With rev-vdW-DF2, we obtain for PtGe4 (space group P4/nbm) an atomic volume of 19 Å³ per atom.

Calculations on Pd₂LiBi intermetallic (space group P4/mmm) with GGA-PBEsol yield an atomic volume of 17 Å³ per atom.